Simulation summary

polar orthorhombic HfO₂ (space group 29) with cation-site Gd at 6.25% and compensating O vacancies on 1.56% of the O sublattice, (111) film, +2% biaxial strain, Hf₃₀Gd₂O₆₃ SQS cell, single domain, axis 1 = long axis, axis 3 ∥ P (fluorite reference) by r²SCAN+rVV10 (remark: not checked against measurements) => 33 component of the piezoelectric stress tensor e -1.51 C m⁻², 31 component of the piezoelectric stress tensor e -2.48 C m⁻², 32 component of the piezoelectric stress tensor e -1.81 C m⁻², 15 component of the piezoelectric stress tensor e -0.41 C m⁻², 24 component of the piezoelectric stress tensor e 0.61 C m⁻²
polar orthorhombic HfO₂ (space group 29) with cation-site Ca at 6.25% and compensating O vacancies on 3.12% of the O sublattice, (111) film, 0% biaxial strain, Hf₃₀Ca₂O₆₂ SQS cell, single domain, axis 1 = long axis, axis 3 ∥ P (fluorite reference) by GGA-PBEsol (remark: not checked against measurements) => 33 component of the piezoelectric stress tensor e -1.07 C m⁻², 31 component of the piezoelectric stress tensor e -1.09 C m⁻², 32 component of the piezoelectric stress tensor e -1.34 C m⁻², 15 component of the piezoelectric stress tensor e -0.17 C m⁻², 24 component of the piezoelectric stress tensor e 0.57 C m⁻²